According to PBE+D3(BJ), defect chalcopyrite zinc indium selenide (under biaxial strain of +1% in the (001) plane) has a calculated energy gap of 1.05 eV. As measured, unstrained ZnIn2Se4 (thiogallate, I-4) has a band gap of 1.74 eV (300 K, indirect, optical).
At the GGA-PBEsol level, tetragonal NbK₃O₈ (I4̄2m) (under biaxial strain of -2% in the (110) plane) shows a V/N of 14.6 Å³ per atom.
At the GGA-PBEsol level, tetragonal ordered Sr₀.₅Ca₀.₅RuO₃ (I4̄2m) (under biaxial strain of +2% in the (001) plane) shows a calculated energy gap of 0.00 eV.
At the GGA-PBE level, CoCuIn (P3m1) shows a V/N of 14.7 Å³ per atom.